1. TeI4 in I41/amd: rVV10 formation energy -0.1 eV atom⁻¹ [experimental value: TeI4 (phase not stated): formation enthalpy -42 kJ/mol, or -0.0871 eV/atom (298 K, e.m.f. of galvanic cells)]
2. orthorhombic Tb2Ba3P4S16 in Pbcn: HSE06+D3 formation energy -1.4 eV atom⁻¹